{"compound": "NbSe4", "space_group": "P4/mcc, no. 124", "system": "(100)-oriented surface", "method": "r2SCAN meta-GGA", "surface formation energy [J/m^2]": 0.1}
{"compound": "Ti4Ta2Nb5", "space_group": "P-1, no. 2", "system": "(010)-oriented surface", "method": "r2SCAN meta-GGA", "electron work function [eV]": 4.1}